First-principles data

Within HISS + transition-state theory with a kT/h prefactor, a Si dangling bond (backed by three C) near the interface of SiO2 on 4H-SiC(11-20) (0.8 Å into the 4H-SiC from interface 2, total charge 0, reaction: Si-H → H in one of that atom's back bonds) (remark: one path at one site in one model; the same calculation in HSE06 missed its lab check) is found to have a log10 of the zero-point-corrected forward rate per second (at 125 °C) of -32.9, a log10 of the zero-point-corrected forward rate per second (at 400 °C) of -13.9, a log10 of the zero-point-corrected reverse rate per second (at 125 °C) of 10.8 and a log10 of the zero-point-corrected reverse rate per second (at 400 °C) of 11.9.
A Si dangling bond (backed by three Si, a model of the Pb1 centre) near the interface of SiO2 on (001)-oriented Si (structure model 2) (1.1 Å into the Si from interface 2, total charge -1, reaction: Si-H + H in a bond of the channel → bare Si + H2) was studied in HSE06 + transition-state theory with a kT/h prefactor (remark: one path at one site in one model; the bonds that change differ from those named; this method missed its lab check), where its log10 of the zero-point-corrected forward rate per second (at 125 °C) equals 5.8, its log10 of the zero-point-corrected forward rate per second (at 400 °C) equals 8.9, its log10 of the zero-point-corrected reverse rate per second (at 125 °C) equals 5.3 and its log10 of the zero-point-corrected reverse rate per second (at 400 °C) equals 8.6.
a Si_3≡Si• centre near the interface of SiO2 on Si0.75Ge0.25(001) strained to Si (0.8 Å into the Si0.75Ge0.25 from interface 2, total charge 0, reaction: Si• + H2 → Si-H + H) was studied in HISS + transition-state theory with a kT/h prefactor (remark: one path at one site in one model; the released atom ends up bonded, not free; an end point may not be fully relaxed; the same calculation in HSE06 missed its lab check), where its log10 of the zero-point-corrected forward rate per second (at 125 °C) equals -0.6 and its log10 of the zero-point-corrected forward rate per second (at 400 °C) equals 5.2.
Within r²SCAN + transition-state theory with a kT/h prefactor, an O vacancy near the interface of amorphous SiO2 on amorphous InGaZnO4 (0.8 Å into the amorphous InGaZnO4 from interface 1, total charge +1, reaction: H in the O vacancy → the vacancy + H on a nearby anion) (remark: one path at one site in one model; not checked against measurements) is found to have a log10 of the zero-point-corrected forward rate per second (at 125 °C) of -12.5 and a log10 of the zero-point-corrected forward rate per second (at 400 °C) of -1.9.
Within HSE06 + transition-state theory with a kT/h prefactor, a Si dangling bond (backed by two Si and one O) near the interface of HfSiO4 on Si(001) (0.6 Å into the Si from interface 2, the lower (001) face of Si against HfSiO4, total charge 0, reaction: Si• + H2 → Si-H + H) (remark: one path at one site in one model; the released atom ends up bonded, not free; this method missed its lab check) is found to have a log10 of the zero-point-corrected forward rate per second (at 125 °C) of 4.4, a log10 of the zero-point-corrected forward rate per second (at 400 °C) of 8.1, a log10 of the zero-point-corrected reverse rate per second (at 125 °C) of 0.1 and a log10 of the zero-point-corrected reverse rate per second (at 400 °C) of 5.5.
Within HSE06 + transition-state theory with a kT/h prefactor, a Si dangling bond with two Ge back bonds and one Si back bond near the interface between a HfO2/SiO2 stack and Si0.75Ge0.25(001) strained to the Si lattice constant (0.6 Å into the Si0.75Ge0.25 from interface 4, the lower (001) face of Si0.75Ge0.25 against SiO2, total charge 0, reaction: Si• + H2O → Si-OH + H) (remark: one path at one site in one model; the released atom ends up bonded, not free; may include a change elsewhere in the stack; not checked against measurements) is found to have a log10 of the zero-point-corrected forward rate per second (at 125 °C) of 0.0, a log10 of the zero-point-corrected forward rate per second (at 400 °C) of 5.5, a log10 of the zero-point-corrected reverse rate per second (at 125 °C) of -1.8 and a log10 of the zero-point-corrected reverse rate per second (at 400 °C) of 4.4.